Calculated properties

α-cristobalite SiO2(101) surface with 4.9 single silanol groups per nm², N atom (in C4H13N2OZr; bonded to 2 C and Zr; accepting an H bond from O; one of 2 alike) of the adsorbed product of the step O-Zr(NMe2)3* + H2O → O-Zr(NMe2)2(OH)* + HNMe2 (earlier: Zr(NMe2)4 binds at O-H and loses NMe2 as HNMe2), coverage 0.61 per nm²
functional: r²SCAN on r²SCAN+rVV10 geometries
remark: the product may have lower forms
Bader charge of N (ground state): -1.31 e
Bader charge of N (with the core hole, counting its charge): -1.21 e
adsorbate's gain of Bader electrons with the core hole (which overstates the charge transfer): 0.15
range of the initial-state N 1s shifts over the like atoms (highest less lowest): 0.10 eV

amorphous InGaZnO4 with a surface OH density of 6.9 nm⁻², N atom (in C8H25N4Sn; bonded to 2 C and Sn, and to Ga of the surface) of reacted Sn(NMe2)4 (turned into C8H25N4Sn (with H from the slab, on Ga and O)), coverage 0.86 per nm²
functional: r²SCAN on r²SCAN+rVV10 geometries
remark: one small patch, and a learned potential made the glass; the surface is metastable, as it has a lower form; other products may be lower
Bader charge of N (ground state): -1.26 e
Bader charge of N (with the core hole, counting its charge): -1.20 e
adsorbate's gain of Bader electrons with the core hole (which overstates the charge transfer): 0.23

GaN (gallium mononitride), substitutional Mg impurity at the Ga site paired with a substitutional O impurity at the N site (Mg_Ga–O_N), charge 0
functional: r2SCAN
Bader charge of N (mean over 2 atoms 4.0 Å from the defect's centre): -1.61 e
Bader charge of Ga (mean over 2 atoms 4.1 Å from the defect's centre): 1.61 e

beta-Si3N4 (P63/m), Nb on Si's site, charge +1, atom: N with 2 Si at 1.75 Å and 1 Nb at 1.92 Å, 1.9 Å from the defect
functional: r2SCAN
Bader charge of N (ground state): -1.98 e
change in the Bader charge of N (from the perfect crystal): 0.33 e

an extra N atom in amorphous Ru50Ta50, in one cell, at the most stable site, with nearby atoms Ta 2.09, Ta 2.12, Ta 2.13, Ta 2.15, Ru 2.16, Ru 2.40 Å away
functional: r2SCAN
remark: a learned potential made the glass
Bader charge of N: -1.58 e
rough partial volume of N: 5.1 Å³
largest displacement of a host atom (one of Ta): 0.45 Å

AlN (aluminium nitride), substitutional In impurity at the Al site (In_Al), charge 0
functional: r2SCAN
Bader charge of N (mean over 4 atoms 2.1 Å from the defect's centre): -2.18 e
Bader charge of N (one atom 3.1 Å from the defect's centre): -2.40 e
Bader charge of Al (mean over 8 atoms 3.1 Å from the defect's centre): 2.40 e
Bader charge of Al (mean over 4 atoms 3.2 Å from the defect's centre): 2.40 e
Bader charge of Al (one atom 5.0 Å from the defect's centre): 2.40 e

(-111)-oriented monoclinic HfO2 after surface hydroxylation (2.3 × 10¹⁴ terminal and 2.3 × 10¹⁴ bridging OH groups/cm²), N atom (in C2H6HfN; bonded to 2 C and Hf) of the adsorbed product of the step O-H* + (O)2Hf(NMe2)2* → (O)3Hf(NMe2)* + HNMe2 (earlier: Hf(NMe2)4 binds at O-H and loses NMe2 as HNMe2, then the grafted group loses NMe2 as HNMe2 to another O-H), coverage 0.76 per nm²
functional: r²SCAN on r²SCAN+rVV10 geometries
remark: the product may have lower forms
Bader charge of N (ground state): -1.33 e
Bader charge of N (with the core hole, counting its charge): -1.20 e
adsorbate's gain of Bader electrons with the core hole (which overstates the charge transfer): 0.24

clean RuAl(110) surface, N atom (in C6H18N3Si; bonded to 2 C and Si; N-C 1.44 to 1.45 Å, N-Si 1.74 Å) of reacted SiH(NMe2)3 (split into C6H18N3Si (on Ru) and H (on Ru)), coverage 1.00 per nm²
functional: r²SCAN on r²SCAN+rVV10 geometries
remark: other products may be lower
Bader charge of N (ground state): -1.53 e
Bader charge of N (with the core hole, counting its charge): -1.31 e
adsorbate's gain of Bader electrons with the core hole (which overstates the charge transfer): 0.66

Ru(0001) with 1 ML of H in fcc sites, N atom (in C6H18N3Sn; bonded to 2 C and Sn; one of 2 alike) of reacted Sn(NMe2)4 (split into C6H18N3Sn (on Ru) and C2H7N (with H from the slab, with no bond to the surface)), coverage 0.99 per nm²
functional: r²SCAN on r²SCAN+rVV10 geometries
remark: other products may be lower
Bader charge of N (ground state): -1.29 e
range of the initial-state N 1s shifts over the like atoms (highest less lowest): 0.06 eV

amorphous SiO2 capacitor with TaN(001) electrodes and 4.0 excess O atoms per nm², N atom (bonded to 6 Ta at 2.20 to 2.25 Å; 4.4 Å into the electrode from the electrode's outer plane) in a stack
functional: r2SCAN
remark: one small model of the interface
Bader charge of N (ground state): -1.84 e

clean NiAl(110) surface, N atom (bonded to 2 C, and to Al of the surface) of intact adsorbed pyridine, coverage 1.08 per nm²
functional: r²SCAN on r²SCAN+rVV10 geometries
Bader charge of N (ground state): -1.48 e
Bader charge of N (with the core hole, counting its charge): -1.34 e
adsorbate's gain of Bader electrons with the core hole (which overstates the charge transfer): 0.88

bare Si(100), with buckled dimers (p(2×2)), N atom (bonded to H and 2 C, and to Si of the surface) of intact adsorbed HNEtMe, coverage 0.85 per nm²
functional: r²SCAN on r²SCAN+rVV10 geometries
Bader charge of N (ground state): -1.37 e
Bader charge of N (with the core hole, counting its charge): -1.34 e
adsorbate's gain of Bader electrons with the core hole (which overstates the charge transfer): 0.24